## trigonal Co4Cr2O9 (P-3c1), temperature: 300
HSE06 results
relative contribution of four-phonon processes to the scattering of heat-carrying modes at room temperature, from the Boltzmann transport equation with HSE06: 1.1 %
Λ50 at room temperature (phonon BTE, HSE06): 144.2 nm

## monoclinic Cu3OF4 (C2/c), temperature: 300
HSE06 results
relative contribution of four-phonon processes to the scattering of heat-carrying modes at room temperature, from the Boltzmann transport equation with HSE06: 14.8 %
Λ50 at room temperature (phonon BTE, HSE06): 14.1 nm

## vanadium(IV) oxide(M1), temperature: 300
HSE06 results
relative contribution of four-phonon processes to the scattering of heat-carrying modes at room temperature, from the Boltzmann transport equation with HSE06: 9.1 %
Λ50 at room temperature (phonon BTE, HSE06): 8.9 nm

## monoclinic Ba2CuWO6 (C2/m), temperature: 300
HSE06 results
relative contribution of four-phonon processes to the scattering of heat-carrying modes at room temperature, from the Boltzmann transport equation with HSE06: 12.2 %
Λ50 at room temperature (phonon BTE, HSE06): 8.2 nm

## monoclinic CaNiSi2O6 (C2/c), temperature: 300
HSE06 results
relative contribution of four-phonon processes to the scattering of heat-carrying modes at room temperature, from the Boltzmann transport equation with HSE06: 7.0 %
Λ50 at room temperature (phonon BTE, HSE06): 24.5 nm

## trigonal Ta2V4O9 (P-3c1), temperature: 300
HSE06 results
relative contribution of four-phonon processes to the scattering of heat-carrying modes at room temperature, from the Boltzmann transport equation with HSE06: 4.0 %
Λ50 at room temperature (phonon BTE, HSE06): 127.5 nm

## CrGeO3 (P-31m), temperature: 300
HSE06 results
relative contribution of four-phonon processes to the scattering of heat-carrying modes at room temperature, from the Boltzmann transport equation with HSE06: 2.3 %
Λ50 at room temperature (phonon BTE, HSE06): 281.1 nm
increase in lattice thermal conductivity on isotopic purification at room temperature (HSE06): 4.0 %

## monoclinic Ag4CdP12 (P21/c), temperature: 300
HSE06 results
relative contribution of four-phonon processes to the scattering of heat-carrying modes at room temperature, from the Boltzmann transport equation with HSE06: 19.0 %
Λ50 at room temperature (phonon BTE, HSE06): 4.0 nm

## monoclinic MnPtO4 (P2/m), temperature: 300
HSE06 results
relative contribution of four-phonon processes to the scattering of heat-carrying modes at room temperature, from the Boltzmann transport equation with HSE06: 15.9 %
Λ50 at room temperature (phonon BTE, HSE06): 78.2 nm

## orthorhombic SrCuPt2O6 (Cmmm), temperature: 300
HSE06 results
relative contribution of four-phonon processes to the scattering of heat-carrying modes at room temperature, from the Boltzmann transport equation with HSE06: 6.3 %
Λ50 at room temperature (phonon BTE, HSE06): 161.9 nm

## monoclinic potassium iron disulfide (P21/c), temperature: 300
HSE06 results
relative contribution of four-phonon processes to the scattering of heat-carrying modes at room temperature, from the Boltzmann transport equation with HSE06: 21.0 %
Λ50 at room temperature (phonon BTE, HSE06): 2.9 nm

## trigonal KCoMn2O6 (P-31m), temperature: 300
HSE06 results
relative contribution of four-phonon processes to the scattering of heat-carrying modes at room temperature, from the Boltzmann transport equation with HSE06: 8.8 %
Λ50 at room temperature (phonon BTE, HSE06): 35.2 nm

## LiNiCr(PO4)2 (Cm), temperature: 300
HSE06 results
relative contribution of four-phonon processes to the scattering of heat-carrying modes at room temperature, from the Boltzmann transport equation with HSE06: 6.7 %
Λ50 at room temperature (phonon BTE, HSE06): 36.9 nm

## rhombohedral CaHf6TiCo6PtSb7As (R3m), temperature: 300
HSE06 results
relative contribution of four-phonon processes to the scattering of heat-carrying modes at room temperature, from the Boltzmann transport equation with HSE06: 2.7 %
Λ50 at room temperature (phonon BTE, HSE06): 50.8 nm

## orthorhombic dititanium trioxide (Immm), temperature: 300
HSE06 results
relative contribution of four-phonon processes to the scattering of heat-carrying modes at room temperature, from the Boltzmann transport equation with HSE06: 8.8 %
Λ50 at room temperature (phonon BTE, HSE06): 41.2 nm
increase in lattice thermal conductivity on isotopic purification at room temperature (HSE06): 1.0 %

## orthorhombic PtSbAs (Pca21), temperature: 300
HSE06 results
relative contribution of four-phonon processes to the scattering of heat-carrying modes at room temperature, from the Boltzmann transport equation with HSE06: 2.5 %
Λ50 at room temperature (phonon BTE, HSE06): 180.1 nm